Crystal, Case, Theory, Remark, IR band intensity per simulation cell (electric field along the surface normal) [km/mol]
α-cristobalite SiO2(101) with 4.9 single silanols per nm², "band of the O-H stretch of OH bonded to Hf (the highest in wavenumber of 3 such; one mode per cell) at the reacting site before the step Hf-O-H* + Zr(NMe2)4 → Hf-O-Zr(NMe2)3* + HNMe2 (earlier: HfCl4 binds at O-H and loses Cl as HCl, then H2O replaces the grafted group's Cl with OH, releasing HCl (three times)), 1.6 nm² cell", rev-vdW-DF2, not checked against measurements, 100